Computed values

| compound | case | method | remark | log10(r_net / s⁻¹) per site at 150 °C, competing reactions neglected | log10(r_net / s⁻¹) per site at 250 °C, competing reactions neglected | log10(r_net / s⁻¹) per site at 350 °C, competing reactions neglected |
|---|---|---|---|---|---|---|
| methylated amorphous SiO2 (a model of SiOCH), with 2.8 Si-CH3 and 1.4 OH per nm² | reaction O-H* + Ru(EtCp)2 → O-Ru(EtCp)* + EtCpH (Ru(EtCp)2 = bis(ethylcyclopentadienyl)ruthenium) at a full inhibitor layer of octylphosphonic acid (bound by OctPO3H2 + OH* → PC8H18O3* + H2O; 0.7 per nm²), 1.45 nm² cell, gas at 10 Pa | transition-state theory on HSE06-D3(BJ)//r2SCAN+rVV10 | not checked against measurements; one patch of a glass that a learned potential made; the slab may have a lower form; with estimated vibrations | -23.0 | -17.9 | -14.7 |